Computed values

With RPBE, we obtain for O$_2$ adsorbed on the clean Cu(111) surface (coverage 1.14 per nm², intact) a shortest bond from adsorbate O to surface Cu of 1.95 Å.